With PBEsol, we obtain for ZnPt in P213 a lattice parameter a of 4.851 angstrom, a density ρ of 15.16 g/cc, a mean NN distance of 2.545 angstrom and a minimum atomic pair distance r_min of 2.545 angstrom. Calculations on Ga substituting for Al in theta-Al2Cu in I4/mcm (1 in 16) with PBE yield a ΔE_sub of 0.16 eV. Calculations on CdGeBr6 in R3 with PBE+D3(BJ) yield a volume per atom of 29.6 Å³/atom. Calculations on the (0 1 0) facet of Ga5As3Sb2 in #8 (thickness t = 8.4 Å) with PBE yield a valence band maximum below the vacuum level of 4.79 eV. Calculations on an aluminum atom occupying a tin lattice site in SnSe2 in #141 (sublattice concentration 1/8) with PBE yield a ΔE_sub of -0.37 eV. With AM05, we obtain for AgPtNi2Cd3Sn3 in #6 (remark: doubtful: it includes the strain energy of another functional's geometry) a formation enthalpy of -0.14 eV atom⁻¹. Calculations on Li4TaBiNb2O12 in #146 with HSE06 (remark: doubtful: it includes the strain energy of another functional's geometry) yield a ΔH_mix relative to Li2TaNbO6 (R3) and Li2BiNbO6 (R3) of 1.432 meV per atom. With MACE-MPA-0+D3(BJ) (machine-learned potential), we obtain for the (0 1 0) facet of Ca3MnO4 in #12 (thickness t = 8.3 Å) a surface formation energy of 1.75 J m-2.